Simulation summary

When rhombohedral ordered CdTe$_{0.5}$Se$_{0.5}$ [R3m] is calculated with r2SCAN+rVV10 shifted to the HSE06 gap, the n$_{∞}$ is 2.62, the high-frequency dielectric constant ε$_{∞}$ is 6.85, the refractive index at 589 nm is 2.78, the static electronic birefringence is 0.011, the Δn at 589 nm is 0.046 and the direct absorption onset at α = 1 μm⁻¹ is 1.14 eV. We ran r2SCAN+U on Ca3CoIrO6 [C2/c] and found that its average Bader charge of Ca is 1.59 e, its average Bader charge of Co is 1.31 e, its average Bader charge of Ir is 1.60 e and its average Bader charge of O is -1.28 e. When orthorhombic Ca$_{2}$Au$_{3}$Ga [Pmm2] is calculated with r2SCAN, the wavelength of the reflectance dip is 560 nm and the reflectance at the dip minimum is 47 %. When orthorhombic ZrTi$_{2}$Ni [Cmcm] is calculated with r2SCAN, the unscreened free-electron (Drude) plasma energy is 2.99 eV, the minimum unscreened plasma energy over polarizations is 2.29 eV, the lowest plasmon excitation energy is 15.62 eV, the quasi-static Q$_{LSPR}$ (−ε$_{1}$/ε$_{2}$) at 633 nm is 0.03, the α$_{s}$ (opaque sample) is 41 % and the visible light transmission (VLT) through a 10 nm film is 20 %. When Sr3AgAl4 [Pmmn] is calculated with r2SCAN, the average Bader charge of Sr is 1.32 e, the average Bader charge of Ag is -1.63 e and the average Bader charge of Al is -0.58 e. We ran r2SCAN+rVV10 on rhombohedral La$_{8}$SnBi$_{3}$Te$_{4}$ [R$\bar{3}$m] and found that its 5s-projected local density of states at the Fermi level per eV per tellurium atom is 0.003 and its 5p-projected local density of states at the Fermi level per eV per tellurium atom is 0.061. We ran r2SCAN+U on orthorhombic ZnNiVO$_{4}$ [Imma] and found that its m$_{e}$* along c is 2.3 m_e, its m$_{e}$* along b is 7.2 m_e and its effective mass of electrons along the crystallographic a axis is 9.0 m_e. When orthorhombic Sr$_{2}$CuSn$_{6}$ [Amm2] is calculated with r2SCAN, the Im ε$_{inter}$ at ħω = 0.5 eV is 67, the Im ε$_{inter}$ at ħω = 0.75 eV is 30, the Im ε$_{inter}$ at ħω = 1 eV is 34, the Im ε$_{inter}$ at ħω = 1.25 eV is 26, the Im ε$_{inter}$ at ħω = 1.5 eV is 19 and the Im ε$_{inter}$ at ħω = 2 eV is 17. We ran r2SCAN shifted to the HSE06 gap on tetragonal K$_{2}$CuF$_{5}$ [P4/mmm] and found that its n$_{∞}$ is 1.54, its high-frequency dielectric constant ε$_{∞}$ is 2.36, its refractive index at 589 nm is 1.58, its static electronic birefringence is 0.110, its Δn at 589 nm is 0.147 and its Abbe value is 17. When orthorhombic Y$_{2}$RhAgGa$_{4}$ [Amm2] is calculated with r2SCAN, the closest Ga–Ga contact distance is 2.52 angstrom, the nearest-neighbour bond length d(Rh–Ga) is 2.64 angstrom, the nearest-neighbour bond length d(Ag–Ga) is 2.68 angstrom, the nearest-neighbour bond length d(Y–Rh) is 2.92 angstrom and the nearest-neighbour bond length d(Y–Ag) is 2.97 angstrom. We ran r2SCAN on monoclinic MnGa$_{2}$AlSe$_{6}$ [C2/c] and found that its nearest-neighbour bond length d(Ga–Se) is 2.39 angstrom, its nearest-neighbour bond length d(Al–Se) is 2.53 angstrom and its nearest-neighbour bond length d(Mn–Se) is 2.56 angstrom. When tetragonal Hf$_{2}$Pd$_{2}$Au$_{2}$InAl [P$\bar{4}$m2] is calculated with r2SCAN, the cell volume per atom is 17.6 Å³ per atom. When CrSeS [P-3m1] is calculated with r2SCAN+rVV10 shifted to the HSE06 gap, the ordinary refractive index at 589 nm is 4.59 and the refractive index n in the crystallographic c direction at λ = 589 nm is 3.55. We ran r2SCAN shifted to the HSE06 gap on triclinic Sr$_{2}$MnN$_{3}$ [P$\bar{1}$] and found that its n$_{∞}$ is 2.60, its high-frequency dielectric constant ε$_{∞}$ is 6.78, its refractive index at 589 nm is 2.95, its static electronic birefringence is 0.487, its Δn at 589 nm is 0.760 and its direct absorption onset at α = 1 μm⁻¹ is 1.75 eV. When hexagonal YPdAl [P$\bar{6}$2m] is calculated with r2SCAN, the 4d-projected local density of states at the Fermi level per eV per yttrium atom is 0.84, the 4d-projected local density of states at the Fermi level per eV per palladium atom is 0.20 and the 3p-projected local density of states at the Fermi level per eV per aluminum atom is 0.68. We ran r2SCAN+rVV10 on triclinic AgVICl$_{6}$ [P1] and found that its 4d-projected electron count per Ag site in the occupied bands is 9.9, its occupied Ag 4d band center relative to the valence band maximum is -2.24 eV, its 3d-projected electron count per V site in the occupied bands is 3.5, its occupied V 3d band center relative to the valence band maximum is -3.11 eV, its 5p-projected electron count per I site in the occupied bands is 4.7 and its occupied I 5p band center relative to the valence band maximum is -2.18 eV. We ran r2SCAN on tetragonal LaMnAlGe$_{2}$ [I$\bar{4}$m2] and found that its 3p-projected electron count per Al site in the occupied bands is 2.1, its occupied Al 3p band centre relative to E$_{F}$ is -4.51 eV, its 4s-projected electron count per Ge site in the occupied bands is 1.3, its occupied Ge 4s band centre relative to E$_{F}$ is -9.14 eV, its 4p-projected electron count per Ge site in the occupied bands is 3.0 and its occupied Ge 4p band centre relative to E$_{F}$ is -3.40 eV. We ran r2SCAN on LaPtZnGe2 [P4/nmm] and found that its density of electronic states at ε$_{F}$ is 0.29 per eV per atom. When hexagonal ScNi$_{7}$ [P$\bar{6}$m2] is calculated with r2SCAN, the unscreened free-electron (Drude) plasma energy is 3.77 eV, the minimum unscreened plasma energy over polarizations is 3.37 eV, the lowest plasmon excitation energy is 10.71 eV, the quasi-static Q$_{LSPR}$ (−ε$_{1}$/ε$_{2}$) at 633 nm is 0.56, the α$_{s}$ (opaque sample) is 34 % and the visible light transmission (VLT) through a 10 nm film is 28 %. When trigonal KAcCr$_{2}$O$_{8}$ [P$\bar{3}$m1] is calculated with r2SCAN, the absolute value of eQV_zz/h at the chromium nucleus is 3.44 MHz, the highest-frequency Cr NQR line is 1.72 MHz, the Ac-site V$_{zz}$ is -39.1 ×10²¹ V/m² and the electric field gradient asymmetry η at the actinium nucleus is 0.00. When tetragonal SrZnSbH [P4/nmm] is calculated with r2SCAN, the 1s-projected electron count per H site in the occupied bands is 1.6 and the occupied H 1s band centre relative to E$_{F}$ is -3.24 eV. We ran r2SCAN on orthorhombic BaNb$_{2}$O$_{4}$ [Pbcm] and found that its average electron effective mass is 1.50 m_e. We ran r2SCAN on orthorhombic Sc$_{5}$TaRu$_{6}$ [Cmmm] and found that its volume-specific absorption cross-section σ$_{abs}$/V of a small sphere in H₂O (400–700 nm) is 11 μm²/μm³ and its volume-specific absorption cross-section σ$_{abs}$/V of a small sphere in H₂O (700–1350 nm) is 9.4 μm²/μm³. When C₂H₈B₂F₆LiNO [Cmcm, #63] is calculated with r2SCAN+rVV10, the absolute value of eQV_zz/h at the boron nucleus is 0.424 MHz, the highest-frequency B NQR line is 0.213 MHz, the C-site V$_{zz}$ is 3.60 ×10²¹ V/m², the electric field gradient asymmetry η at the carbon nucleus is 0.01, the O-site V$_{zz}$ is -13.8 ×10²¹ V/m² and the electric field gradient asymmetry η at the oxygen nucleus is 0.86. When tetragonal Pr$_{4}$Si$_{2}$O$_{7}$Se$_{3}$ [I4$_{1}$/amd] is calculated with r2SCAN, the 5d-projected electron count per Pr site in the occupied bands is 1.4, the occupied Pr 5d band center relative to the valence band maximum is -3.54 eV, the 3p-projected electron count per Si site in the occupied bands is 0.9, the occupied Si 3p band center relative to the valence band maximum is -6.10 eV, the 2p-projected electron count per O site in the occupied bands is 5.0 and the occupied O 2p band center relative to the valence band maximum is -4.49 eV. We ran r2SCAN+rVV10 on Cs₄US₅ (cesium uranium sulfide) [I4] and found that its ⟨V$_{Bader}$⟩(Cs) is 39.0 Å^3, its ⟨V$_{Bader}$⟩(U) is 20.0 Å^3 and its ⟨V$_{Bader}$⟩(S) is 36.2 Å^3. We ran r2SCAN+U shifted to the HSE06 gap on trigonal BaMnMoO$_{6}$ [P312] and found that its ordinary refractive index at 589 nm is 2.35 and its refractive index n in the crystallographic c direction at λ = 589 nm is 2.18. When Cu3Ag [C2/m] is calculated with r2SCAN, the E$_{f}$ is 0.10 eV per atom. When monoclinic C$_{10}$H$_{12}$Cl$_{2}$O$_{4}$ [P2$_{1}$/c] is calculated with r2SCAN+rVV10, the Cl-site V$_{zz}$ is 33.7 ×10²¹ V/m², the electric field gradient asymmetry η at the chlorine nucleus is 0.01, the absolute value of eQV_zz/h at the chlorine nucleus is 66.6 MHz and the highest-frequency Cl NQR line is 33.3 MHz. We ran r2SCAN on Ti3Nb4Mo2 [C2/m] and found that its nearest-neighbour bond length d(Ti–Mo) is 2.67 angstrom, its nearest-neighbour bond length d(Nb–Mo) is 2.71 angstrom and its nearest-neighbour bond length d(Ti–Nb) is 2.79 angstrom. We ran r2SCAN+rVV10 shifted to the HSE06 gap on orthorhombic KTl$_{3}$Cl$_{4}$ [Cmmm] and found that its refractive index for 589 nm light polarised parallel to the a-axis is 2.04, its refractive index at 589 nm for light polarized along b is 2.04 and its refractive index n in the crystallographic c direction at λ = 589 nm is 2.03. When Sr2MgRh4Sb3 [P-4m2] is calculated with r2SCAN, the average Bader charge of Sr is 1.40 e, the average Bader charge of Mg is 1.52 e, the average Bader charge of Rh is -0.99 e and the average Bader charge of Sb is -0.12 e.